Relaxed structures from a DFT study of Se on O's site in HfZrO4 (P21)

They can include metastable forms and reference structures, such as a clean host or a free molecule. Learned potentials proposed many of the starting structures, and made any amorphous part.

A periodic cell (Hf32O127SeZr32, charge +4), relaxed in r2SCAN with forces of up to 0.21 eV/Å left:
192
Lattice="10.1016 -10.1551 -0.0009 -10.1016 -10.1551 0.0009 -10.097 0 -10.5312" pbc="T T T"
Hf -13.966 -15.256 -10.394
Hf -8.925 -15.222 -10.375
Hf -13.917 -10.186 -10.422
Hf -3.86 -10.158 -10.363
Hf -13.996 -5.057 -10.369
Hf -8.913 -5.102 -10.395
Hf -8.924 -10.155 -10.348
O -2.845 -6.909 -9.857
O -7.897 -17.038 -9.77
O -12.887 -11.966 -9.839
O -7.888 -11.957 -9.825
O -2.886 -11.989 -9.838
O -12.919 -6.879 -9.815
O -7.879 -6.863 -9.834
O -7.889 -1.662 -9.758
O -9.966 -19.047 -9.3
O -10.287 -13.952 -9.324
O -5.264 -13.948 -9.32
O -10.327 -8.887 -9.308
O -5.21 -8.885 -9.325
O -15.299 -8.842 -9.333
O -10.315 -3.831 -9.346
O -5.228 -3.828 -9.347
O -15.205 -11.488 -9.156
O -0.253 -11.451 -9.203
O -10.34 -16.471 -9.142
O -5.23 -16.477 -9.14
O -10.255 -11.413 -9.118
O -5.222 -11.407 -9.122
O -5.218 -6.35 -9.138
O -10.259 -6.348 -9.139
O -7.933 -4.318 -8.654
O -12.986 -14.588 -8.628
O -7.977 -14.58 -8.581
O -2.913 -14.559 -8.602
O -7.924 -9.43 -8.621
O -2.807 -9.421 -8.628
O -13.165 -9.574 -8.478
Zr -13.843 -12.799 -8.081
Zr -8.905 -12.678 -8.055
Zr -3.883 -12.683 -8.058
Zr -8.905 -7.613 -8.052
Zr -3.847 -7.596 -8.071
Zr -13.917 -7.505 -8.091
Zr -9.08 -2.668 -8.117
Zr -8.993 -17.55 -8.021
Se 2.159 -10.338 -7.791
Zr -6.222 -5.069 -7.751
Zr -11.276 -15.181 -7.704
Zr -6.23 -15.202 -7.739
Zr -11.268 -10.157 -7.715
Zr -1.192 -10.183 -7.71
Zr -15.57 -10.133 -7.722
Zr -6.218 -10.139 -7.728
Zr -11.312 -5.124 -7.743
O -7.141 -1.735 -7.327
O -7.176 -17.153 -7.183
O -12.186 -12.043 -7.203
O -7.192 -11.989 -7.185
O -2.158 -11.989 -7.195
O -12.223 -6.955 -7.18
O -7.212 -6.865 -7.175
O -2.128 -6.903 -7.181
O -4.869 -13.941 -6.663
O -9.898 -8.883 -6.665
O -4.836 -8.873 -6.668
O 0.272 -8.881 -6.669
O -9.963 -3.854 -6.693
O -4.892 -3.787 -6.678
O -9.898 -13.947 -6.641
O -9.904 -16.461 -6.472
O -4.843 -16.443 -6.486
O -9.883 -11.405 -6.468
O -4.845 -11.406 -6.454
O -14.792 -8.759 -6.493
O -9.899 -6.354 -6.456
O -4.847 -6.325 -6.476
O -14.786 -11.451 -6.411
O 0.157 -11.488 -6.413
O 2.813 -9.657 -6.204
O -7.228 -14.515 -5.962
O -2.209 -14.51 -5.978
O -7.234 -9.396 -5.965
O -2.158 -9.423 -5.955
O -2.219 -4.311 -5.98
O -7.292 -4.22 -6.017
O -12.225 -9.475 -5.909
Hf -6.144 -17.664 -5.39
Hf -11.243 -12.675 -5.422
Hf -6.208 -12.684 -5.434
Hf -1.216 -12.741 -5.415
Hf -11.247 -7.625 -5.41
Hf -6.204 -7.609 -5.437
Hf -1.189 -7.61 -5.423
Hf -6.176 -2.555 -5.37
Hf -8.909 -15.213 -5.081
Hf -3.869 -15.201 -5.085
Hf -8.903 -10.149 -5.098
Hf -3.873 -10.143 -5.085
Hf -8.914 -5.081 -5.104
Hf -3.869 -5.085 -5.094
Hf 1.064 -10.207 -4.969
Hf -13.886 -10.132 -4.978
O -2.85 -17.034 -4.558
O -7.883 -11.957 -4.552
O -2.854 -11.953 -4.56
O 2.227 -11.946 -4.583
O -7.875 -6.854 -4.555
O -2.841 -6.875 -4.562
O 2.218 -6.892 -4.59
O -2.798 -1.774 -4.511
O -0.175 -13.968 -4.076
O -5.239 -13.945 -4.052
O -10.272 -8.884 -4.063
O -5.238 -8.871 -4.06
O -5.247 -3.8 -4.07
O -0.195 -3.811 -4.063
O -0.233 -8.886 -4.028
O 4.816 -8.871 -4.047
O -5.239 -16.474 -3.888
O -0.172 -16.504 -3.861
O -10.259 -11.426 -3.874
O 4.895 -11.421 -3.854
O -0.16 -6.351 -3.879
O -5.219 -6.336 -3.859
O -5.232 -11.406 -3.843
O -0.173 -11.43 -3.827
O 2.182 -14.528 -3.358
O 2.188 -9.433 -3.429
O -2.897 -19.563 -3.284
O -7.937 -14.528 -3.348
O -2.879 -14.518 -3.344
O -2.9 -9.456 -3.318
O -7.928 -9.441 -3.315
O -2.899 -4.38 -3.344
Zr -3.871 -17.727 -2.781
Zr -8.91 -12.708 -2.818
Zr -3.86 -12.678 -2.791
Zr 1.213 -12.715 -2.781
Zr -8.904 -7.596 -2.809
Zr -3.868 -7.609 -2.785
Zr 1.201 -7.604 -2.803
Zr -3.863 -2.546 -2.778
Zr -6.235 -15.205 -2.457
Zr -1.177 -15.237 -2.463
Zr -11.286 -10.164 -2.509
Zr -6.226 -10.143 -2.461
Zr -6.231 -5.082 -2.455
Zr -1.184 -5.085 -2.482
Zr -1.189 -10.141 -2.434
Zr 3.883 -10.14 -2.449
O -2.144 -17.082 -1.897
O -2.163 -11.962 -1.909
O 2.906 -11.982 -1.932
O -7.258 -11.936 -1.851
O -7.204 -6.904 -1.893
O -2.143 -6.927 -1.919
O 2.901 -6.895 -1.925
O -2.178 -1.826 -1.918
O -9.931 -8.908 -1.452
O 0.196 -13.981 -1.41
O -4.877 -13.949 -1.397
O -4.882 -8.89 -1.388
O 0.208 -8.884 -1.392
O 5.265 -8.879 -1.393
O -4.876 -3.808 -1.394
O 0.172 -3.822 -1.409
O -9.945 -11.468 -1.274
O -4.857 -16.492 -1.223
O 0.21 -16.525 -1.189
O -4.864 -11.429 -1.192
O 0.214 -11.429 -1.196
O 5.248 -11.411 -1.199
O -4.842 -6.346 -1.196
O 0.215 -6.35 -1.223
O -2.193 -14.495 -0.709
O 2.845 -14.487 -0.696
O 7.975 -9.461 -0.658
O -2.17 -9.404 -0.657
O 2.854 -9.411 -0.722
O -2.215 -4.353 -0.71
O 2.837 -4.29 -0.714
O -7.277 -9.39 -0.578
Hf -1.169 -17.795 -0.174
Hf -6.211 -12.7 -0.162
Hf -1.136 -12.698 -0.178
Hf 3.879 -12.677 -0.165
Hf -6.23 -7.588 -0.165
Hf -1.131 -7.601 -0.176
Hf 3.888 -7.628 -0.162
Hf -1.24 -2.564 -0.2
Hf -9.013 -10.223 -0.047

A periodic cell (Hf16O63SeZr16, charge +4), relaxed in HSE06 with forces of up to 0.35 eV/Å left:
96
Lattice="-0.0046 0 10.5321 10.0993 0 5.2652 -0.0023 10.1551 5.266" pbc="T T T"
O 0.116 1.277 1.219
Zr 1.11 2.736 2.516
Zr 4.714 0.146 2.842
O 2.895 3.208 3.358
O 0.264 1.283 3.849
O 0.156 6.356 3.855
O 0.176 3.845 4.025
O 5.484 1.473 4.084
O 2.888 0.441 4.194
O 2.815 5.88 4.541
O 8.047 0.625 4.649
Hf 3.946 2.641 5.154
Hf 1.167 5.084 5.412
Hf 6.326 0.028 5.589
O 2.187 3.278 5.937
O 7.221 3.269 5.955
O 2.216 8.572 6.107
O 4.843 1.288 6.513
O 4.835 6.361 6.468
O 4.838 3.841 6.646
O 2.202 0.778 7.085
O 2.119 5.84 7.14
O 7.313 0.794 7.228
O 7.206 5.787 7.151
Zr 1.165 2.572 7.704
Zr 6.226 2.603 7.744
Zr 0.928 7.47 7.689
Zr 6.273 7.547 7.7
Se 2.318 9.767 7.801
Zr 3.856 0.034 8.078
Zr 3.825 5.136 8.06
Zr 8.891 5.117 8.059
O 2.821 8.22 8.497
O 2.832 3.334 8.612
O 7.927 3.28 8.613
O 7.923 8.302 8.565
O 0.147 1.258 9.024
O 5.215 1.296 9.122
O 0.108 6.285 9.102
O 5.187 6.392 9.118
O 0.169 3.778 9.335
O 5.223 3.856 9.281
O 0.162 8.842 9.328
O 5.366 8.902 9.379
O 7.857 5.829 9.789
O 2.82 5.894 9.806
O 7.955 0.741 9.853
O 2.795 0.807 9.885
Hf 3.846 2.606 10.333
Hf 8.921 2.558 10.348
Hf 8.844 7.615 10.319
Hf 3.907 7.643 10.422
Hf 6.252 0.012 10.621
Hf 1.165 5.069 10.674
Hf 6.18 5.121 10.671
Hf 1.107 10.129 10.766
O 7.247 3.289 11.242
O 2.18 3.28 11.298
O 7.2 8.314 11.272
O 2.215 8.377 11.25
O 9.838 1.263 11.74
O 4.879 1.387 11.73
O 9.826 6.32 11.718
O 4.824 6.396 11.745
O 9.827 8.874 11.84
O 9.914 3.805 11.921
O 4.839 3.886 11.902
O 4.873 8.921 11.995
O 7.149 5.734 12.471
O 2.129 5.772 12.457
O 6.979 0.632 12.598
Zr 6.253 2.726 12.959
Zr 1.166 7.592 12.979
Zr 6.233 7.61 13.031
Zr 8.853 5.019 13.325
Zr 3.835 5.113 13.322
Zr 8.972 10.14 13.345
O 7.947 3.209 13.9
O 7.922 8.376 13.865
O 2.774 8.433 13.965
O 5.17 6.4 14.392
O 5.209 3.898 14.548
O 0.116 8.859 14.487
O 5.207 8.915 14.594
O 7.854 5.832 15.051
Hf 3.877 7.637 15.623
Hf 8.885 7.595 15.63
Hf 8.922 2.514 15.653
Hf 1.035 10.131 15.695
Hf 6.205 5.097 15.946
O 7.266 8.388 16.49
O 9.902 6.354 16.985
O 9.857 3.832 17.2
O 4.954 8.881 17.194
O 9.929 8.901 17.187
Zr 8.825 10.145 18.547

A periodic cell (Hf16O63SeZr16, charge +3, net moment 1 μB), relaxed in HSE06 with forces of up to 0.27 eV/Å left:
96
Lattice="-0.0046 0 10.5321 10.0993 0 5.2652 -0.0023 10.1551 5.266" pbc="T T T"
O 0.066 1.31 1.211
Zr 1.123 2.936 2.44
Se 1.854 0.537 2.76
O 2.875 3.294 3.392
O 0.226 1.316 3.865
O 5.276 1.294 3.946
O 0.164 6.365 3.874
O 0.147 3.888 4.044
O 2.752 0.594 4.333
O 2.841 5.855 4.531
O 7.975 0.684 4.604
Hf 3.919 2.623 5.138
Hf 1.18 5.117 5.448
Hf 6.27 0.028 5.514
O 7.201 3.225 5.936
O 2.188 3.285 5.962
O 2.214 8.443 5.973
O 4.871 6.324 6.448
O 4.825 1.275 6.485
O 4.852 3.819 6.647
O 2.191 0.737 7.13
O 7.214 5.751 7.141
O 7.263 0.763 7.205
O 2.184 5.849 7.167
Zr 1.173 2.566 7.716
Zr 6.229 2.58 7.735
Zr 6.315 7.513 7.704
Zr 1.225 7.665 7.716
Zr 3.876 0.005 8.077
Zr 3.862 5.104 8.056
Zr 8.883 5.143 8.08
Zr 4.339 10.009 8.067
O 2.864 3.274 8.606
O 7.927 3.281 8.607
O 3.031 8.277 8.562
O 7.948 8.283 8.587
O 0.156 1.254 9.055
O 5.227 1.276 9.125
O 5.234 6.341 9.117
O 0.191 6.362 9.081
O 0.187 3.806 9.289
O 5.232 3.814 9.301
O 0.17 8.881 9.349
O 5.386 8.862 9.339
O 7.955 0.756 9.83
O 2.858 5.829 9.821
O 7.871 5.823 9.813
O 2.816 0.761 9.887
Hf 3.858 2.556 10.351
Hf 8.886 2.592 10.376
Hf 3.87 7.605 10.355
Hf 8.886 7.603 10.38
Hf 1.143 5.128 10.619
Hf 6.187 5.085 10.695
Hf 1.063 10.081 10.862
O 2.174 3.314 11.244
O 7.219 3.267 11.249
O 2.181 8.319 11.249
O 7.232 8.366 11.267
O 4.83 6.349 11.745
O 9.921 6.373 11.749
O 4.821 1.24 11.759
O 9.839 1.274 11.752
O 4.85 3.804 11.929
O 9.914 3.824 11.916
O 4.862 8.906 11.944
O 9.892 8.905 11.884
O 7.21 5.798 12.435
O 7.105 0.672 12.503
O 2.087 5.688 12.478
Zr 6.22 2.576 12.993
Zr 1.181 7.563 13.008
Zr 6.214 7.612 12.992
Zr 3.86 5.091 13.32
Zr 8.916 5.095 13.302
Zr 8.895 10.119 13.324
O 7.924 3.24 13.872
O 2.836 8.373 13.886
O 7.905 8.376 13.865
O 5.217 6.354 14.373
O 0.139 8.856 14.527
O 5.224 3.826 14.561
O 5.22 8.892 14.579
O 7.908 5.817 15.054
Hf 8.918 2.541 15.602
Hf 3.869 7.603 15.617
Hf 8.915 7.593 15.603
Hf 1.08 10.078 15.755
Hf 6.228 5.07 15.92
Hf 6.26 10.147 15.91
O 7.292 8.368 16.492
O 9.906 6.385 16.992
O 9.793 3.903 17.121
O 4.983 8.814 17.163
O 9.919 8.887 17.24
Zr 8.836 10.148 18.578

A periodic cell (Hf16O63SeZr16, charge +2), relaxed in HSE06 with forces of up to 0.22 eV/Å left:
96
Lattice="-0.0046 0 10.5321 10.0993 0 5.2652 -0.0023 10.1551 5.266" pbc="T T T"
Se 2.324 0.667 1.845
Zr 1.055 2.815 2.506
O 2.808 3.342 3.398
O 0.236 1.339 3.828
O 0.17 6.345 3.84
O 5.441 1.295 3.978
O 0.127 3.884 4.069
O 2.937 0.708 4.45
O 2.841 5.849 4.534
O 8.044 0.617 4.607
Hf 3.873 2.544 5.096
Hf 1.22 0.027 5.423
Hf 1.175 5.122 5.444
O 7.19 3.215 5.946
O 2.067 8.255 5.88
O 2.198 3.283 5.986
O 4.846 6.32 6.435
O 4.864 1.25 6.474
O 9.848 1.344 6.485
O 4.852 3.789 6.672
O 7.191 5.742 7.14
O 2.207 0.738 7.232
O 2.167 5.795 7.198
O 7.195 0.707 7.262
Zr 1.176 2.569 7.717
Zr 6.274 7.515 7.683
Zr 1.244 7.666 7.7
Zr 6.198 2.542 7.75
Zr 3.855 5.058 8.049
Zr 8.944 0.051 8.092
Zr 8.875 5.132 8.057
Zr 4.355 10.052 8.249
O 7.922 3.252 8.584
O 2.988 8.284 8.592
O 7.921 8.26 8.551
O 2.86 3.215 8.676
O 0.163 1.254 9.055
O 5.221 6.305 9.092
O 0.191 6.39 9.097
O 5.036 1.252 9.153
O 0.186 3.823 9.309
O 5.245 3.794 9.324
O 0.24 8.945 9.273
O 5.389 8.794 9.412
O 7.905 0.768 9.832
O 2.865 5.793 9.822
O 7.869 5.798 9.802
Hf 8.859 7.545 10.341
Hf 3.875 2.638 10.447
Hf 8.91 2.567 10.368
Hf 3.865 7.559 10.356
O 2.626 0.827 10.559
Hf 1.144 5.131 10.663
Hf 6.198 5.084 10.698
Hf 6.345 10.154 10.792
O 7.228 3.279 11.239
O 2.236 8.397 11.239
O 2.165 3.398 11.31
O 7.24 8.301 11.265
O 9.925 1.283 11.706
O 4.86 6.341 11.742
O 9.902 6.359 11.741
O 4.941 1.294 11.781
O 4.846 3.826 11.935
O 9.913 3.827 11.93
O 9.809 8.9 11.893
O 4.912 8.866 11.953
O 2.147 5.844 12.438
O 7.221 5.773 12.447
O 7.183 0.686 12.485
Zr 6.25 2.588 12.981
Zr 1.17 7.622 12.963
Zr 6.268 7.582 13.028
Zr 3.932 10.081 13.214
Zr 3.827 5.1 13.331
Zr 8.938 5.105 13.319
O 7.933 3.252 13.865
O 2.822 8.44 13.901
O 7.936 8.381 13.878
O 5.199 6.344 14.372
O 0.082 8.805 14.463
O 5.199 3.802 14.554
O 5.221 8.88 14.584
O 7.894 5.833 15.063
Hf 8.892 2.567 15.606
Hf 3.829 7.614 15.624
Hf 8.941 7.647 15.586
Hf 0.768 10.047 15.819
Hf 6.205 5.055 15.917
Hf 6.225 10.14 15.939
O 7.267 8.364 16.487
O 9.891 6.399 16.993
O 9.95 8.919 17.137
O 9.827 3.908 17.158
O 4.919 8.859 17.211
Zr 8.875 10.126 18.499

A periodic cell (Hf16O63SeZr16, charge +1, net moment 1 μB), relaxed in HSE06 with forces of up to 0.26 eV/Å left:
96
Lattice="-0.0046 0 10.5321 10.0993 0 5.2652 -0.0023 10.1551 5.266" pbc="T T T"
Se 2.089 0.456 2.283
Zr 1.07 2.802 2.493
O 2.836 3.29 3.376
O 0.163 1.373 3.87
O 0.177 6.378 3.865
O 5.387 1.311 3.972
O 0.143 3.898 4.059
O 2.948 0.661 4.562
O 7.977 0.663 4.586
O 2.861 5.811 4.55
Hf 3.872 2.555 5.115
Hf 1.171 0.017 5.457
Hf 6.293 0.02 5.541
Hf 1.174 5.128 5.453
O 7.188 3.233 5.945
O 2.118 8.28 5.872
O 2.174 3.276 5.97
O 9.916 1.345 6.442
O 4.844 1.279 6.52
O 4.864 6.33 6.452
O 4.847 3.813 6.67
O 2.163 0.725 7.19
O 7.236 0.744 7.233
O 2.166 5.807 7.194
O 7.205 5.753 7.153
Zr 1.166 2.57 7.716
Zr 6.29 7.523 7.707
Zr 1.243 7.696 7.695
Zr 6.203 2.569 7.754
Zr 8.954 0.038 8.054
Zr 3.853 5.088 8.07
Zr 8.892 5.145 8.079
Zr 4.36 10.062 8.172
O 2.86 3.248 8.621
O 7.917 3.286 8.6
O 3.039 8.188 8.581
O 7.949 8.28 8.567
O 0.138 1.276 9.057
O 5.196 1.267 9.147
O 5.243 6.316 9.117
O 0.207 6.389 9.102
O 0.177 3.825 9.303
O 5.217 3.795 9.325
O 0.206 8.931 9.29
O 5.386 8.827 9.397
O 7.919 0.752 9.833
O 7.881 5.821 9.822
O 2.789 0.726 9.907
O 2.881 5.768 9.858
Hf 3.832 2.538 10.385
Hf 8.905 2.572 10.363
Hf 3.87 7.589 10.372
Hf 8.894 7.612 10.365
Hf 1.145 5.115 10.661
Hf 6.194 5.078 10.699
O 7.209 3.268 11.237
O 2.183 8.346 11.214
O 2.141 3.285 11.265
O 7.228 8.332 11.265
O 9.885 1.291 11.731
O 4.871 1.264 11.777
O 4.851 6.344 11.752
O 9.908 6.38 11.755
O 9.84 8.915 11.85
O 4.832 3.81 11.935
O 9.905 3.837 11.928
O 4.874 8.9 11.974
O 7.15 0.693 12.488
O 2.119 5.767 12.461
O 7.212 5.786 12.45
Zr 6.229 2.597 12.982
Zr 1.172 7.616 12.966
Zr 6.234 7.614 13.012
Zr 3.84 5.088 13.328
Zr 8.928 5.121 13.32
Zr 3.859 10.153 13.342
O 2.865 8.335 13.849
O 7.914 3.271 13.861
O 7.927 8.379 13.864
O 5.216 6.347 14.377
O 0.14 8.87 14.487
O 5.201 3.817 14.564
O 5.218 8.887 14.601
O 7.907 5.831 15.072
Hf 8.886 2.559 15.607
Hf 3.853 7.599 15.619
Hf 8.938 7.643 15.59
Hf 0.994 10.124 15.772
Hf 6.211 5.064 15.927
Hf 6.241 10.149 15.931
O 7.278 8.36 16.494
O 9.895 6.398 16.997
O 9.82 3.906 17.16
O 4.95 8.839 17.206
O 9.932 8.923 17.163
Zr 8.863 10.148 18.536

A periodic cell (Hf16O63SeZr16), relaxed in HSE06 with forces of up to 0.18 eV/Å left:
96
Lattice="-0.0046 0 10.5321 10.0993 0 5.2652 -0.0023 10.1551 5.266" pbc="T T T"
Se 2.002 0.371 2.192
Zr 1.084 2.748 2.5
O 2.847 3.26 3.369
O 0.133 1.392 3.906
O 0.181 6.378 3.863
O 5.383 1.308 3.962
O 0.156 3.895 4.065
O 7.963 0.674 4.569
O 2.874 5.787 4.553
O 3.026 0.675 4.695
Hf 3.872 2.535 5.129
Hf 1.212 0.035 5.422
Hf 6.291 0.018 5.529
Hf 1.175 5.136 5.457
O 2.092 8.201 5.832
O 7.197 3.245 5.955
O 2.175 3.28 5.972
O 9.874 1.349 6.431
O 4.879 1.291 6.546
O 4.862 6.336 6.454
O 4.86 3.819 6.69
O 2.146 0.722 7.205
O 7.248 0.732 7.228
O 2.161 5.797 7.206
O 7.208 5.768 7.162
Zr 1.171 2.571 7.714
Zr 6.269 7.549 7.711
Zr 1.236 7.722 7.682
Zr 6.214 2.563 7.766
Zr 8.984 0.044 8.047
Zr 3.865 0.008 8.064
Zr 3.85 5.09 8.077
Zr 8.899 5.139 8.081
Zr 4.262 10.08 8.195
O 2.862 3.255 8.619
O 7.923 3.292 8.605
O 3.037 8.154 8.588
O 7.937 8.294 8.566
O 0.129 1.294 9.054
O 5.249 6.317 9.121
O 0.21 6.398 9.107
O 5.21 1.271 9.154
O 0.177 3.832 9.308
O 5.216 3.793 9.338
O 0.189 8.93 9.303
O 5.362 8.836 9.388
O 2.807 0.738 9.815
O 7.905 0.754 9.828
O 7.889 5.815 9.828
O 2.889 5.757 9.872
Hf 3.83 2.53 10.385
Hf 8.909 2.571 10.372
Hf 3.876 7.586 10.38
Hf 8.902 7.621 10.357
Hf 6.234 0.002 10.674
Hf 1.149 5.113 10.672
Hf 6.201 5.077 10.704
O 7.203 3.272 11.239
O 2.182 8.344 11.206
O 7.217 8.322 11.248
O 2.143 3.283 11.26
O 9.898 1.294 11.732
O 4.861 1.266 11.783
O 4.855 6.339 11.757
O 9.901 6.38 11.757
O 9.814 8.911 11.822
O 4.833 3.808 11.942
O 9.905 3.841 11.934
O 4.877 8.897 11.967
O 7.172 0.714 12.471
O 2.128 5.774 12.464
O 7.213 5.787 12.456
Zr 6.226 2.59 12.987
Zr 1.17 7.627 12.96
Zr 6.239 7.619 13.011
Zr 3.843 5.077 13.332
Zr 8.933 5.13 13.326
O 2.872 8.331 13.837
O 7.912 3.281 13.858
O 7.931 8.37 13.859
O 5.219 6.347 14.377
O 0.139 8.866 14.468
O 5.208 3.815 14.573
O 5.22 8.89 14.598
O 7.908 5.83 15.079
Hf 8.884 2.564 15.607
Hf 3.853 7.596 15.613
Hf 8.937 7.653 15.596
Hf 1.031 10.149 15.737
Hf 6.212 5.066 15.938
O 7.264 8.365 16.495
O 9.896 6.398 17
O 9.838 3.899 17.173
O 4.924 8.855 17.217
O 9.933 8.926 17.154
Zr 8.873 10.154 18.525

A periodic cell (Hf16O63SeZr16, charge -1, net moment 1 μB), relaxed in HSE06 with forces of up to 0.18 eV/Å left:
96
Lattice="-0.0046 0 10.5321 10.0993 0 5.2652 -0.0023 10.1551 5.266" pbc="T T T"
Se 2.033 0.386 2.189
Zr 1.076 2.74 2.503
O 2.83 3.279 3.373
O 0.119 1.392 3.901
O 0.181 6.372 3.862
O 5.464 1.319 4
O 0.146 3.893 4.069
O 7.983 0.647 4.582
O 2.869 5.79 4.56
O 3.004 0.696 4.728
Hf 3.868 2.524 5.115
Hf 1.211 0.04 5.42
Hf 6.261 0.002 5.514
Hf 1.173 5.135 5.46
O 2.088 8.193 5.832
O 7.195 3.248 5.957
O 2.177 3.282 5.977
O 9.867 1.351 6.439
O 4.839 6.322 6.465
O 4.863 1.287 6.554
O 4.861 3.811 6.694
O 2.13 0.715 7.221
O 7.24 0.724 7.222
O 2.152 5.788 7.215
O 7.199 5.78 7.166
Zr 1.165 2.567 7.714
Zr 6.222 7.585 7.715
Zr 1.242 7.723 7.682
Zr 6.209 2.55 7.763
Zr 8.98 0.044 8.041
Zr 3.86 0.009 8.059
Zr 3.847 5.077 8.08
Zr 8.882 5.145 8.079
Zr 4.283 10.06 8.223
O 2.858 3.24 8.622
O 7.915 3.294 8.602
O 3.042 8.133 8.596
O 7.96 8.281 8.555
O 0.132 1.292 9.061
O 5.202 1.265 9.146
O 5.239 6.284 9.125
O 0.209 6.393 9.111
O 0.171 3.827 9.311
O 5.212 3.776 9.343
O 0.194 8.93 9.3
O 5.434 8.75 9.416
O 2.811 0.724 9.818
O 7.899 0.764 9.818
O 7.891 5.806 9.839
O 2.885 5.739 9.88
Hf 3.83 2.519 10.394
Hf 8.9 2.571 10.374
Hf 3.884 7.578 10.379
Hf 8.899 7.621 10.352
Hf 1.143 5.107 10.675
Hf 6.196 5.071 10.706
O 7.202 3.279 11.241
O 2.187 8.345 11.208
O 2.133 3.276 11.257
O 7.233 8.307 11.269
O 9.894 1.297 11.73
O 4.902 1.279 11.756
O 4.856 6.338 11.768
O 9.898 6.379 11.76
O 9.815 8.91 11.822
O 4.814 3.813 11.943
O 9.903 3.841 11.937
O 4.871 8.893 11.962
O 7.178 0.707 12.471
O 2.125 5.773 12.465
O 7.208 5.779 12.464
Zr 6.197 2.575 12.987
Zr 1.171 7.629 12.96
Zr 6.243 7.623 13.009
Zr 3.84 5.087 13.345
Zr 8.925 5.123 13.331
O 2.878 8.323 13.837
O 7.906 3.275 13.859
O 7.938 8.367 13.864
O 5.223 6.353 14.391
O 0.155 8.862 14.472
O 5.196 3.825 14.573
O 5.235 8.892 14.565
O 7.905 5.83 15.086
Hf 8.871 2.552 15.601
Hf 3.866 7.612 15.618
Hf 8.937 7.655 15.602
Hf 1.029 10.149 15.756
Hf 6.227 10.154 15.932
Hf 6.205 5.069 15.952
O 7.282 8.384 16.498
O 9.895 6.397 17.003
O 4.906 8.839 17.135
O 9.83 3.898 17.175
O 9.941 8.925 17.153
Zr 8.867 10.139 18.534

A periodic cell (Hf16O63SeZr16, charge -2), relaxed in HSE06 with forces of up to 0.18 eV/Å left:
96
Lattice="-0.0046 0 10.5321 10.0993 0 5.2652 -0.0023 10.1551 5.266" pbc="T T T"
Se 2.09 0.426 2.171
Zr 1.065 2.746 2.505
O 2.809 3.314 3.375
O 0.108 1.393 3.881
O 0.187 6.371 3.856
O 5.54 1.336 4.027
O 0.136 3.895 4.076
O 8.003 0.625 4.583
O 2.863 5.803 4.557
O 2.97 0.745 4.728
Hf 3.862 2.53 5.107
Hf 1.203 0.05 5.418
Hf 1.171 5.139 5.46
O 2.094 8.201 5.838
O 2.183 3.301 5.986
O 7.197 3.255 5.954
O 9.877 1.354 6.442
O 4.822 6.318 6.465
O 4.833 1.292 6.564
O 4.869 3.811 6.697
O 2.118 0.72 7.229
O 7.227 0.731 7.212
O 2.151 5.8 7.217
O 7.2 5.783 7.156
Zr 1.157 2.567 7.713
Zr 6.199 7.606 7.712
Zr 1.25 7.73 7.684
Zr 6.207 2.539 7.754
Zr 3.855 0.013 8.05
Zr 8.962 0.053 8.029
Zr 3.845 5.072 8.079
Zr 8.876 5.152 8.074
Zr 4.328 10.038 8.27
O 7.996 8.268 8.535
O 2.85 3.24 8.622
O 7.906 3.306 8.598
O 3.056 8.152 8.599
O 0.14 1.292 9.061
O 5.197 1.26 9.141
O 5.229 6.253 9.119
O 0.208 6.394 9.11
O 0.164 3.826 9.313
O 5.205 3.764 9.346
O 0.204 8.94 9.29
O 5.529 8.659 9.412
O 2.811 0.722 9.811
O 7.89 0.778 9.808
O 7.89 5.807 9.839
O 2.874 5.745 9.876
Hf 8.902 7.626 10.344
Hf 3.827 2.517 10.394
Hf 8.89 2.575 10.369
Hf 3.896 7.584 10.371
Hf 6.225 0.003 10.663
Hf 1.139 5.106 10.675
Hf 6.191 5.069 10.701
Hf 6.215 10.13 10.753
O 7.203 3.291 11.238
O 2.201 8.365 11.208
O 2.128 3.278 11.252
O 7.258 8.291 11.292
O 4.918 1.287 11.744
O 9.892 1.308 11.72
O 4.864 6.343 11.767
O 9.899 6.386 11.756
O 9.831 8.921 11.826
O 4.791 3.819 11.938
O 9.902 3.845 11.939
O 4.873 8.884 11.959
O 7.183 0.714 12.466
O 2.128 5.79 12.457
O 7.207 5.775 12.467
Zr 6.171 2.57 12.98
Zr 1.176 7.639 12.955
Zr 6.254 7.624 13.01
Zr 3.837 5.102 13.346
Zr 8.921 5.122 13.333
O 2.886 8.324 13.834
O 7.9 3.286 13.859
O 7.945 8.377 13.868
O 5.227 6.357 14.396
O 0.177 8.863 14.473
O 5.247 8.896 14.548
O 5.181 3.838 14.57
O 7.899 5.844 15.084
Hf 8.852 2.534 15.584
Hf 3.876 7.622 15.615
Hf 8.942 7.665 15.601
Hf 1.028 10.154 15.765
Hf 6.203 5.072 15.958
O 7.299 8.411 16.497
O 9.897 6.404 16.998
O 4.887 8.852 17.098
O 9.949 8.93 17.147
O 9.826 3.899 17.177
Zr 8.858 10.127 18.544
